compound  symmetry  system  theory  remark  result
Cl-terminated Si0.5Ge0.5(100)-(2×1) with one Cl per dimer atom  -  etch step (*Ge)2GeCl2 + HCl(g) → (*Ge)GeCl3 + *GeH (HCl breaking the Ge-Ge back bond; once the site has reacted with 1 HCl), at the Ge that starts bonded to Cl at 2.17, Cl at 2.18, Ge at 2.45 and Ge at 2.46 Å, whose 2.46 Å bond breaks, 1.22 nm² cell  rev-vdW-DF2//r²SCAN+rVV10  r2SCAN+rVV10 missed its lab check on barriers; includes the strain of a crowded layer; one random arrangement of the alloy  barrier height ΔE‡ above the adsorbed pre-reaction complex 1.40 eV; saddle-point energy relative to the separated-reactant asymptote 1.22 eV; ΔE‡_rev 1.41 eV; effective barrier (largest energy rise from an earlier to a later state along the pathway) 1.40 eV
m-zirconium dioxide  -  Nb-O pair (Nb_{Zr}–O_{i}), charge -2, spin 1/2, about C1 symmetry, nucleus: Zr with 7 O at 2.05 to 2.38 Å, 3.42 Å from the atom with the most spin  HSE  hardly checked against measurements for such a metal; the isotropic part lacks core polarization  ⁹¹Zr anisotropic hyperfine coupling constant b (A∥ = a + 2b) 0.45 MHz
sphalerite-type AlN with Ga and Lu occupying 12.5% and 12.5% of the cation sublattice, respectively  -  stress-free, one quasi-random Al36Ga6Lu6N48 cell  DFT-LDA  not checked against measurements  a-axis lattice constant 4.442 Å
the reaction BHOC(CF3)(CHC(CF3)(O))* → BOC(CF3)(CHC(CF3)(O))* + H* on Ir(100)  -  -  rev-vdW-DF2  this method missed its lab check; the saddle is mainly another motion than the bond's breaking  forward barrier Ea,fwd, referenced to the adsorbed reactant 0.13 eV
amorphous In2O3  -  O atom (bonded to 4 In; 3.97 Å from the defect) at an O vacancy (charge +2; the missing O was bonded to 3 In; nearest metals In at 2.2 Å, In at 2.4 Å, In at 2.6 Å, In at 3.0 Å and In at 3.4 Å)  r²SCAN  not checked against measurements; a learned potential made the glass; without the cell's charged background, about 0.2 eV higher per unit of positive charge; with the core hole its sign may differ  initial-state O 1s core-level shift (CLS) from the mean O binding energy in the defect-free film 0.01 eV; initial-state O 1s core-level shift (CLS) from the same atom's binding energy in the pristine structure 0.00 eV
aluminum nitride  -  Be-C pair (Be_{Al}–C_{N}), charge 0, atom: Al with 3 N at 1.87 to 1.92 Å and 1 C at 1.93 Å, 1.9 Å from the defect  PBEsol ΔSCF on r²SCAN geometries  such values missed their lab check, which had only other elements  Al 2p core-level binding energy shift from the defect-free crystal -0.50 eV
amorphous Si3N4 with surface concentrations [F] = 4.3 nm⁻² and [NH] = 4.3 nm⁻²  -  etch step (*N)2(*NH)SiF + HF(g) + H2O(g) → (*N)(*NH)SiF2 + *NH + H2O(g) (HF breaking the Si-N back bond (to *N), with H2O as the proton's relay), at the Si that starts bonded to F at 1.59, N at 1.69, N at 1.80 and N at 1.84 Å, whose 1.80 Å bond breaks, 1.16 nm² cell  r²SCAN+rVV10  one patch of a glass that a learned potential made; one site of one small amorphous model; the surface is metastable, as it has a lower form  lower bound on the imaginary frequency of the transition state 241 cm-1
nickel disilicide  Fm-3m, #225  fluorite-type structure, in tension along [111], other stresses relaxed  r²SCAN  past the first instability in r2SCAN  transverse strain perpendicular to the loading direction and to [1-10] at 27.5% tensile strain -5.7 %; transverse strain perpendicular to the loading direction and to [1-10] at 30% tensile strain -6.3 %; transverse strain perpendicular to the loading direction and to [1-10] at 32.5% tensile strain -7.2 %
the reaction SiH2I2* → SiHI2* + H* on Si-terminated Mo3Si(110) precovered with 3.7 PF3 per nm²  -  1.35 nm² cell  optB88-vdW//rev-vdW-DF2  the same calculation in rev-vdW-DF2 missed its lab check on clean surfaces' barriers; the layer rearranges into a higher form than its reference, and a lower one may exist; the saddle is mainly another motion than the bond's breaking  forward barrier Ea,fwd, referenced to the adsorbed reactant 0.01 eV; ETS − E(gas-phase reactant) -0.96 eV; ΔΔE_TS (covered − clean, each vs. gas phase) 0.69 eV
bare GaN(10-10)  -  surface Ga atom (bonded to 3 N, and to Cl of the adsorbate; 0.1 Å below the adsorbate-free surface's top heavy atom; one of 2 alike) beside intact adsorbed HfCl4, coverage 1.01 per nm²  r²SCAN ΔSCF on r²SCAN+rVV10 geometries  its lab check passed, but had no case like this; its calibration, in a metal, may not carry over  Ga 2p3/2 binding energy (referenced to the vacuum level of the adsorbate-free surface, calibrated to one measured line) 1122.56 eV
the gas-phase dissociative electron attachment e⁻ + OsF5 → OsF4⁻ + F  -  -  CCSD(T)//ωB97X-D3(BJ)  not checked against measurements  thermochemical reaction threshold ΔE(0 K) -1.04 eV
interstitial H near the SiO2/Si0.75Ge0.25(110) interface, with the Si0.75Ge0.25 strained to Si  -  4.3 Å into the amorphous SiO2 from interface 1, bonded to 1 Si at charge +1, bonded to 1 Si at charge -1  r²SCAN  one site in one model; one charge is only metastable; its rebonding leaves an atom further out short of a bond; the same calculation in HSE06 missed its lab check  E(+1/0) − EV, with EV of Si0.75Ge0.25 1.39 eV; E(0/-1) − EV, with EV of Si0.75Ge0.25 -0.97 eV